First-principles data

We ran r²SCAN+SOC on conduction electrons in Ba3Te4O11 in P-1 and found that its Seebeck coefficient at 600 K (doping 1e+18 per cm³) is -677 μV/K, its Seebeck coefficient at 600 K (doping 1e+19 per cm³) is -478 μV/K, its Seebeck coefficient at 600 K (doping 1e+20 per cm³) is -279 μV/K and its Seebeck coefficient at 600 K (doping 1e+21 per cm³) is -73 μV/K.
We ran r2SCAN on Li4IrO5 in P-1 and found that its sizes of spin moments (with spin-orbit coupling, Ir) is 1.00 μB.
We ran HSE06 on valence-band holes in NaHoSe2 in R-3m and found that its highest power factor over relaxation time (300 K) is 13 ×10¹⁰ W/(m K² s), its highest power factor over relaxation time (600 K) is 37 ×10¹⁰ W/(m K² s) and its highest power factor over relaxation time (900 K) is 60 ×10¹⁰ W/(m K² s).
When Rb2W3O9(TeO3) in P31c (at 600 K) is calculated with r2SCAN, the lattice thermal conductivity is 0.91 W/(m K), the isotopically pure lattice thermal conductivity is 0.91 W/(m K), the lattice thermal conductivity in 100 nm grains is 0.89 W/(m K), the lattice thermal diffusivity is 0.38 mm²/s, the isochoric heat capacity is 2.42 MJ/(m³ K) and the heat capacity weighted anharmonic linewidth percent of frequency is 7.0.
We ran r²SCAN and HSE06 on Cu2Mg(PO4)2 in P1 and found that its strongest infrared line is 988 cm-1, its strongest infrared line's intensity is 1291 km/mol, its total infrared intensity is 8782 km/mol and its highest polar longitudinal frequency is 1203 cm-1.
When PbAs2O6 in P-31m is calculated with r2SCAN, the mean phonon frequency (Pb) is 69 cm-1, the mean phonon frequency (As) is 313 cm-1 and the mean phonon frequency (O) is 492 cm-1.
We ran r2SCAN on lithium zirconium nitride in P-3m1 (remark: without LO-TO splitting) and found that its highest zone-center phonon frequency is 639 cm⁻¹.
We ran r²SCAN+rVV10 and r²SCAN on ZnBeTe2 in Pmn2_1 and found that its strongest Raman line is 127 cm-1, its strongest Raman line percent of area is 37, its strongest Raman line efficiency is 500 ×10⁻⁹ per cm per sr, its total Raman efficiency is 1400 ×10⁻⁹ per cm per sr and its mean electronic permittivity is 7.38.
When SrGa2P2 in P6_3/mmc is calculated with r2SCAN, the rms displacement along one axis at 298 K (Sr) is 0.089 Å, the rms displacement along one axis at 298 K (Ga) is 0.088 Å and the rms displacement along one axis at 298 K (P) is 0.082 Å.
When MnN4H8Cl2 in C2/m is calculated with HSE06, the electronic permittivity is 2.87, the refractive index is 1.69, the birefringence is 0.094, the reflectance below the gap is 0.066 and the electronic polarisability is 13.2 Å³ per formula unit.
When Nb2PdS6 in C2/m is calculated with HSE06+SOC, the undoped Seebeck coefficient (best conducting, 300 K) is -29 μV/K, the undoped Seebeck coefficient (best conducting, 600 K) is -10 μV/K, the undoped Seebeck coefficient (best conducting, 900 K) is -3 μV/K, the undoped Seebeck coefficient (second, 300 K) is 10 μV/K, the undoped Seebeck coefficient (second, 600 K) is 41 μV/K and the undoped Seebeck coefficient (second, 900 K) is 36 μV/K.
We ran r2SCAN on Ba2CaSi4B2O14 in I-42m and found that its energy above hull is 0.0 meV/atom, its cohesive energy is 6.47 eV/atom and its density is 3.62 g/cm³.
We ran r²SCAN+SOC on conduction electrons in La2ZrS5 in Pnma and found that its Seebeck coefficient at 900 K (doping 1e+18 per cm³) is -622 μV/K, its Seebeck coefficient at 900 K (doping 1e+19 per cm³) is -424 μV/K, its Seebeck coefficient at 900 K (doping 1e+20 per cm³) is -233 μV/K and its Seebeck coefficient at 900 K (doping 1e+21 per cm³) is -84 μV/K.
When holes in CaLa4Cu6S10 in P-1 is calculated with HSE06+SOC, the Seebeck coefficient at 900 K (doping 1e+18 per cm³) is 667 μV/K, the Seebeck coefficient at 900 K (doping 1e+19 per cm³) is 469 μV/K, the Seebeck coefficient at 900 K (doping 1e+20 per cm³) is 277 μV/K and the Seebeck coefficient at 900 K (doping 1e+21 per cm³) is 112 μV/K.
When MnGa2SeS3 in P1 is calculated with r2SCAN, the mean on site force constant (Mn) is 108 N/m, the mean on site force constant (Ga) is 175 N/m, the mean on site force constant (Se) is 136 N/m and the mean on site force constant (S) is 143 N/m.
We ran r2SCAN on the O 1s core level of Hf3TiO8 in I-42m (reference: IrO2, in space group 136) and found that its binding energy from the valence band top is 527.89 eV, its binding energy shift is -2.11 eV, its initial state part of the shift is -3.61 eV and its screening part of the shift is 1.50 eV.
We ran r2SCAN on Mg2CdS3 in Fdd2 (at 300 K) and found that its median free path (heat carriers) is 200 nm, its median speed (heat carriers) is 2.5 km/s and its median lifetime (heat carriers) is 77 ps.
When Hf2Pt2GaSb in I-42d is calculated with r²SCAN+SOC (remark: The undoped crystal's own electrons and holes change the coefficient by 10 μV/K or more up to 10¹⁸ per cm³ at 900 K, and the second set's often at heavier doping and lower temperature too. Those values hang on the gap, and on giving electrons and holes the same relaxation time. HSE06 gives these bands a gap of 1.20 eV), the undoped Seebeck coefficient with scattering by density of states (600 K) is 58 μV/K and the undoped Seebeck coefficient with scattering by density of states (900 K) is 62 μV/K.
When NaDyS2 in R-3m is calculated with r2SCAN, the rms displacement at 298 K (Na, c) is 0.121 Å, the rms displacement at 298 K (Na, perpendicular to c) is 0.134 Å, the rms displacement at 298 K (Dy, c) is 0.097 Å, the rms displacement at 298 K (Dy, perpendicular to c) is 0.078 Å, the rms displacement at 298 K (S, c) is 0.092 Å and the rms displacement at 298 K (S, perpendicular to c) is 0.087 Å.
When conduction electrons in Ba3In2O6 in I4/mmm is calculated with HSE06+SOC, the Seebeck coefficient at 900 K (doping 1e+18 per cm³) is -534 μV/K, the Seebeck coefficient at 900 K (doping 1e+19 per cm³) is -338 μV/K and the Seebeck coefficient at 900 K (doping 1e+20 per cm³) is -155 μV/K.
We ran r2SCAN on Sr2BiScO6 in P2_1/c (at 300 K) and found that its lattice thermal conductivity is 3.7 W/(m K), its isotopically pure lattice thermal conductivity is 3.7 W/(m K), its lattice thermal conductivity in 100 nm grains is 2.5 W/(m K), its lattice thermal diffusivity is 1.5 mm²/s, its isochoric heat capacity is 2.47 MJ/(m³ K) and its heat capacity weighted anharmonic linewidth percent of frequency is 2.8.
We ran r²SCAN+SOC on conduction electrons in cubic calcium metatantalate and found that its highest power factor over relaxation time (with a coefficient of at least 100 microvolt per K, 300 K) is 11 ×10¹⁰ W/(m K² s) and its highest power factor over relaxation time (with a coefficient of at least 100 microvolt per K, 600 K) is 37 ×10¹⁰ W/(m K² s).
We ran r²SCAN+U on Mg2FeO4 in Cmmm (at 300 K) and found that its frequency below which heat is carried (50%) is 145 cm-1 and its frequency below which heat is carried (90%) is 349 cm-1.
We ran r²SCAN and r²SCAN+rVV10 on SrLaCuTe2S in Cmcm and found that its highest polar longitudinal frequency is 277 cm-1.
When AgSiF6 in P-1 (at 600 K) is calculated with r2SCAN, the frequency below which heat is carried (50%) is 53 cm-1 and the frequency below which heat is carried (90%) is 468 cm-1.
We ran r²SCAN+SOC on valence-band holes in AgTaS3 in Cmcm (remark: The undoped crystal's own electrons and holes change the coefficient by 10 μV/K or more up to 10¹⁹ per cm³ at 300 K, up to 10²⁰ at 600 K and up to 10²⁰ at 900 K, and the second set's often at heavier doping and lower temperature too. Those values hang on the gap, and on giving electrons and holes the same relaxation time. r2SCAN usually makes a gap too narrow. HSE06 gives these bands a gap of 0.41 eV) and found that its Seebeck coefficient at 300 K (doping 1e+18 per cm³) is 43 μV/K, its Seebeck coefficient at 300 K (doping 1e+19 per cm³) is 127 μV/K, its Seebeck coefficient at 300 K (doping 1e+20 per cm³) is 79 μV/K and its Seebeck coefficient at 300 K (doping 1e+21 per cm³) is 25 μV/K.
When AlSiP3 in Pnma is calculated with r²SCAN+SOC (remark: The undoped crystal's own electrons and holes change the coefficient by 10 μV/K or more up to 10¹⁸ per cm³ at 600 K and up to 10¹⁹ at 900 K, and the second set's often at heavier doping and lower temperature too. Those values hang on the gap, and on giving electrons and holes the same relaxation time. r2SCAN usually makes a gap too narrow. HSE06 gives these bands a gap of 0.87 eV), the undoped conductivity over relaxation time (300 K) is 0.00011 ×10¹⁸ per Ω m s, the undoped conductivity over relaxation time (600 K) is 0.044 ×10¹⁸ per Ω m s and the undoped conductivity over relaxation time (900 K) is 0.41 ×10¹⁸ per Ω m s.
When CuAl5Se8 in P-42m is calculated with r2SCAN, the rms displacement along one axis at 298 K (Cu) is 0.136 Å, the rms displacement along one axis at 298 K (Al) is 0.098 Å and the rms displacement along one axis at 298 K (Se) is 0.099 Å.
When Ag2Al2TeSe3 in C2 is calculated with r²SCAN+SOC, the undoped conductivity over relaxation time (900 K) is 0.00023 ×10¹⁸ per Ω m s.
We ran r2SCAN on CuInGa4Se8 in P-42m and found that its band gap at 300 K in r2SCAN+rVV10 is 0.53 eV.
We ran r2SCAN on BaSrGa4O8 in Imm2 and found that its theoretical band gap is 3.86 eV.
We ran r2SCAN on Ga5P3Se3 in Pmm2 (at 300 K) and found that its median speed (heat carriers along the worst direction) is 1.6 km/s and its median lifetime (heat carriers along the worst direction) is 61 ps.